Computed values

ZnIn2S4, sheet, -1.2% biaxial strain in its plane / PBE (remark: doubtful) / WF 4.28 eV